First-principles data

| Crystal | Symmetry | Case | Theory | Remark | Formation energy [eV/atom] |
|---|---|---|---|---|---|
| CsSnP | P63mc | - | PET-OMAD-S (machine-learned potential) | - | -0.4 |
| TaNbMo2As4 | Pm | 1/1 superlattice | PET-MAD-S 1.6 (machine-learned potential) | - | -0.5 |
| MnCoAs4 | P2/m | - | SevenNet-0 (machine-learned potential) | - | -0.3 |
| ZnCdSeTe | P3m1 | 2/2 superlattice | PBE+D3(BJ) | doubtful: it includes the strain energy of another functional's geometry | -0.5 |
| NbP | I41md | - | r2SCAN | - | -1.1 |
| NbMo3 | P4/mmm | - | PBE | - | -0.1 |
| TiW2VC2 | Pm | - | r2SCAN | - | -0.4 |
| Li2Mg2BiAs | P4mm | 1/1 superlattice | PBE | doubtful: it includes the strain energy of another functional's geometry | -0.5 |